Formula  Space group  System  Theory  Remark  Result
Al3BP2As2  Pmm2  neutral B vacancy, 72-atom cell  r2SCAN+D4  doubtful  net spin magnetic moment per cell 0.000 Bohr magnetons; maximum local spin moment 0.000 Bohr magnetons
Ag<sub>7</sub>Cu<sub>2</sub>  #12  -  optB88-vdW  -  density of states within about 0.4 eV of the Fermi energy 0.273 states/eV per atom